Compound; Case; Functional; Remark; Mixing energy relative to isostructural Ga2TeSe and Ga2SSe sheets [meV per atom]
Ga6Te2SSe3; freestanding sheet; PBEsol+D3; doubtful: it includes the strain energy of another functional's geometry; -10.61
Ga6TeS2Se3; freestanding sheet; PET-MAD-S 1.6 (machine-learned potential); doubtful: the cell and its end members may not have kept one structure; -8.016